Calculated properties

The reaction O-H* + SiMe3Cl → O-SiMe3* + HCl (SiMe3Cl = chlorotrimethylsilane) on amorphous Al2O3 with 7.2 OH/nm² (1.11 nm² cell) was studied in r²SCAN+rVV10 (remark: one patch of a glass that a learned potential made; other bonds change too; the slab has a lower form), where its length of the Si-O bond created by the reaction, measured in the product equals 1.61 Å.

Within transition-state theory on optB88-vdW//r²SCAN+rVV10, the reaction N-H* + Ta(NtBu)(NMe2)3 → N-Ta(NtBu)(NMe2)2* + HNMe2 (Ta(NtBu)(NMe2)3 = (tert-butylimido)tris(dimethylamido)tantalum) on amorphous Si3N4 surface with 4.3 NH2 nm⁻² and 4.3 NH nm⁻² (1.16 nm² cell, gas at 10 Pa) (remark: r2SCAN+rVV10 missed its lab check on sticking probabilities; crowded by its periodic images; its edge-sharing tetrahedra may be unusually reactive; one patch of a glass that a learned potential made; the slab has a lower form) is found to have a log10(net TOF / s⁻¹) at 150 °C, without competing reactions of 4.1, a log10(net TOF / s⁻¹) at 250 °C, without competing reactions of 3.3, a log10(net TOF / s⁻¹) at 350 °C, without competing reactions of 2.1 and a log10(net TOF / s⁻¹) at 450 °C, without competing reactions of 1.2.

Within PBEsol ΔSCF on r²SCAN+rVV10 geometries, a P atom (in Cl2P; bonded to 2 Cl, and to Si of the surface) of reacted PCl3 (split into Cl2P (on Si) and Cl (on Si)) on Si(100)-(2×1), with one H on each dimer atom (coverage 0.85 per nm²) (remark: not checked against measurements; other products may be lower; less sure, as electrons probably drifted into a level that the hole pulls down) is found to have a P 2p3/2 XPS peak shift in binding energy, referenced to P with 3 bonded Cl neighbours in PCl3 vapour of -3.60 eV.

Within rev-vdW-DF2, Mo(NH2)Cl2 adsorbed on Mo/N-terminated β-Mo2N(001) (remark: some starts fell apart, so it may be short-lived) is found to have a shortest adsorbate-surface Mo-Mo bond length of 2.33 Å, a d_min(Cl–Mo), adsorbate Cl to surface Mo of 2.45 Å, a d_min(N–Mo), adsorbate N to surface Mo of 2.14 Å, a longest intra-adsorbate Mo-Cl bond length of 2.79 Å, an intra-adsorbate Mo–N bond length of 2.09 Å and an intra-adsorbate N–H bond length of 1.03 Å.

the dissociation of adsorbed BHN(CH3)2 into adsorbed BN(CH3)2 and H on Mo(111) was studied in harmonic transition-state theory on rev-vdW-DF2 (remark: this method missed its lab check on barriers), where its log10 of the rate constant of the forward reaction in s⁻¹ at 200 °C equals 11.5, its log10 of the rate constant of the forward reaction in s⁻¹ at 300 °C equals 11.8, its log10 of the rate constant of the forward reaction in s⁻¹ at 400 °C equals 12.0 and its log10 of the reverse rate constant in s⁻¹ at 300 °C, per site at unit coverages equals 10.0.

a rutile TiO2 supercell (8 formula units) with 1 Y and 1 V substituting for Ti atoms (lowest arrangement found, stress-free, space group Cm, the ideal rutile cell's axes a ≤ b, single domain at 0 K and fixed strain) was studied in LDA (remark: the same calculation in r2SCAN+rVV10 missed its lab check; functionals give different forms of the rutile cell; the cell is polar, so this may be a frozen ferroelectric's response; undoped rutile TiO2 comes out much too soft), where its dielectric constant along c between fields of ±1 MV/cm equals 89.4, its field-induced polarization at 1 MV/cm along c (stiffer field polarity) equals 7.55 μC/cm2, its energy-storage density W at E = 1 MV/cm (E ∥ c, stiffer polarity) equals 3.70 J/cm³, its P(1 MV/cm) − P(0) along c in the softer sense equals 8.11 μC/cm2 and its energy stored per unit volume at 1 MV/cm with the field along c in the more easily polarised sense equals 4.05 J/cm³.

Within one-shot HSE06 on r²SCAN+rVV10 orbitals and geometries, a free-standing (001) slab of polar orthorhombic (Pca21) Hf0.5Zr0.5O2 with 6 cation layers (polar axis c, Hf and Zr in alternate planes, 1×2 cell, with 2 × (OH⁻ added on the positive face and H⁺ added on the negative face) per 53 Å² cell) (remark: not checked against measurements) is found to have a surface energy γ (mean of both faces, relative to the crystal and free H2O at 0 K) of 1.12 J m-2, a formation energy relative to monoclinic P21/c bulk and gas-phase H2O at 0 K of 375.6 meV per cation and a parent-crystal ΔE vs. bulk monoclinic (P21/c) of 66.7 meV per cation.

Within r²SCAN, an O atom (bonded to 1 Ga and 3 Zn at 1.90 to 2.09 Å) in amorphous In-Ga-Zn oxide (In:Ga:Zn = 1:1:2) (defect-free, quenched sample 3) (remark: such values missed their lab check; a learned potential made the glass) is found to have a nuclear quadrupole coupling constant C_Q of ¹⁷O of -4.19 MHz and an asymmetry parameter of the nuclear quadrupole interaction of 0.22.

W_Ni in δ-Ni2Si(100) (Ni-terminated, 3.8 Å below the surface) (axes b < a < c) was studied in RPBE on rescaled rev-vdW-DF2 geometries (remark: the same calculation in rev-vdW-DF2 missed its lab check on pure metals; the clean slab may be magnetic), where its substitution energy ΔE_sub (W source: solid W, Ni sink: bulk ferromagnetic Ni) equals 1.78 eV.

Within rev-vdW-DF2, Ru(CH2CHCHCH2)(CO)2 adsorbed on Ru(0001) is found to have a shortest adsorbate-surface Ru-Ru bond length of 2.43 Å, a d_min(C–Ru), adsorbate C to surface Ru of 1.96 Å, a d_min(H–Ru), adsorbate H to surface Ru of 1.95 Å, an intra-adsorbate C–H bond length of 1.16 Å, a longest intra-adsorbate Ru-C bond length of 2.26 Å and a longest C–C bond in the adsorbed species of 1.49 Å.

Within r²SCAN, the polar Pca2₁ phase of HfO2 with 18.8 cat.% Sn (stress-free, one quasi-random Hf26Sn6O64 cell) (remark: not checked against measurements; uncertain, as one strain is very soft) is found to have a bulk modulus (Voigt–Reuss–Hill average) of 134 GPa and a G_VRH of 97 GPa.

Chevrel-phase YMo6S8 (r2SCAN structure) was studied in PBEsol, where its Fermi velocity averaged over the Fermi surface equals 2.09 ×10⁵ m/s.

An O atom (bonded to 3 In; 1.61 Å from the defect) at interstitial H (charge -1; as a hydroxyl; nearest metals In at 2.6 Å, In at 2.6 Å, In at 2.8 Å, In at 2.9 Å and In at 3.0 Å) in a-In–Ga–Zn–O with cation ratio In:Ga:Zn = 10:1:1 was studied in r²SCAN (remark: not checked against measurements; a learned potential made the glass; it may ionize in a larger cell; metals trap two of the electrons, and in HSE06 such forms are almost never as stable as charge +1; includes a lasting rearrangement of the glass; without the cell's charged background, about 0.2 eV higher per unit of positive charge; with the core hole its sign may differ), where its initial-state chemical shift of the O 1s binding energy from its mean in the defect-free film equals 0.05 eV and its initial-state oxygen 1s core-electron binding energy minus that of the same atom without the defect equals 0.27 eV.

the gas-phase dissociation MoO(OEt)⁻ → Mo(OEt)⁻ + O was studied in ωB97M-V//ωB97X-D3(BJ) (remark: not checked against measurements), where its reaction energy for dissociation at 0 K equals 6.91 eV.

A N interstitial defect in tetragonal Re2Al (I4/mmm) was studied in r²SCAN, where its ΔV_rel, 216-site supercell equals 4.7 Å3, its minimum interatomic distance between the defect atom and Al equals 1.82 Å and its Bader charge of the N defect atom equals -1.98 e.

Within rev-vdW-DF2, layer of F adatoms on the Si-terminated (110) surface of Mo5Si3 (1.01 nm² cell) (remark: not checked against measurements; the surface itself rearranges; at best metastable in rev-vdW-DF2) is found to have a mean energy of formation per adsorbate from F2(g) at 15.9 per nm² of -3.54 eV.

Within HSE06 on r²SCAN geometries, an O atom (bonded to 1 In and 3 Zn; 3.78 Å from the defect) at an O vacancy holding one H (charge +1; as H on metal; the missing O was bonded to 3 In and 1 Zn; nearest metals Zn at 2.0 Å, In at 2.1 Å, In at 2.2 Å, In at 2.7 Å and Zn at 2.8 Å) in amorphous In-Zn oxide (In:Zn = 1:3) (remark: such values missed their lab check; a learned potential made the glass) is found to have a nuclear quadrupole coupling constant C_Q of ¹⁷O of 2.27 MHz.

Y-substituted polar orthorhombic Hf0.5Zr0.5O2 with Y on 18.8% of cation sites and 4.69% of the O sites vacant to compensate it (stress-free, one quasi-random Hf13Zr13Y6O61 cell, single domain, axis 1 the long one and 3 along the polarization as counted from fluorite) was studied in PBEsol (remark: not checked against measurements; the polar phase is strongly distorted; a more distorted form of the stress-free polar phase is lower; functionals disagree widely), where its d33 equals -1.5 pm/V and its film piezoelectric modulus d33,f under substrate clamping, along c equals -1.71 pm/V.

Within r²SCAN, K interstitial in a-TaN (relaxed from the largest voids, mean over sites) (remark: not checked against measurements; a learned potential made the glass; the glass settled further at some sites) is found to have a solution energy referenced to bulk K of 2.05 eV.

Within ωB97M-V/SMD//B3LYP-D4, the aqueous cleavage of the Ga-O bond of Ga(OH)2(H2O)-OIn(OH)2(H2O) (a cluster model of an oxide of In, Ga, Zn or Sn, such as IGZO or ITO) by oxalic acid (3 further explicit waters, etchant at 1 mol/L, a path on which the metal first binds the new group) (remark: this method missed its lab check; includes the metal's uptake of water; the metal may hold too few waters; forms with a further bridge, which can be much lower, were left out) is found to have an electronic energy of the exit-channel complex relative to the separated-reactant asymptote of -105.8 kJ mol⁻¹.

the reaction RhH(PF3)4(g) + Al(CH3)3(g) → RhAl(s) + 4 PF3(g) + C2H6(g) + CH4(g) was studied in ωB97M-V with measured sublimation enthalpies and rev-vdW-DF2's formation energy of the solid (remark: this method missed its lab check), where its enthalpy change of the reaction at 298 K equals -1.61 eV.

polar orthorhombic (Pca21) HfO2 with 25% Zr on the cation sites, the dopants filling adjacent cation planes in turn, normal to the a axis (stress-free, Hf24Zr8O64 cell, uniform polarization reversal with the polar and spacer layers swapping roles) was studied in LDA (remark: not checked against measurements), where its relative energy of the reversed state (initial state = 0, dopants not redistributed) equals 0.0 meV per formula unit and its spontaneous polarisation along c, taken as half the switched charge equals 56.8 μC/cm2.

HfCl4 adsorbed on a full inhibitor layer of butylphosphonic acid (bound by BuPO3H2 → PC4H10O3* + ½ H2; 5.4 per nm²) on clean W(110) (1.48 nm² cell) was studied in r²SCAN+rVV10 (remark: the reference layer relaxed to a lower form), where its shortest hafnium–hydrogen distance, from the molecule to an inhibitor equals 3.37 Å, its vertical distance of the precursor's Hf above the undisturbed layer's highest heavy atom equals 2.0 Å and its net Bader charge of the adsorbed molecule equals -0.12 e.

the electron-induced heterolytic dissociation AlCl2(PH3) → AlCl2⁻ + PH3⁺ in the gas phase was studied in PBE0-D3(BJ)//ωB97X-D3(BJ) (remark: not checked against measurements), where its reaction threshold energy from thermochemistry at 0 K equals 8.12 eV.